tetragonal Y5Cu in P4/mmm; r2SCAN; formation enthalpy -0.02 eV/atom